Computed values

HSE06 hybrid DFT run on wurtzite ZnO, Na–Si complex (Na_Zn–Si_Zn) (remark: a level of Na_Zn may be missing) finished: binding energy (positive if they attract) (Na_Zn(-1) + Si_Zn(+2) → Na_Zn–Si_Zn(+1)) = 1.14 eV
HSE06 hybrid DFT run on 4H-SiC in P63mc, vacancy of Si next to interstitial O (remark: v_Si–O_i(0) can rearrange into a lower defect; v_Si–O_i can rearrange into a lower defect; v_Si can rearrange into a lower defect) finished: binding energy (positive if they attract) (v_Si(0) + O_i(0) → v_Si–O_i(0)) = 3.35 eV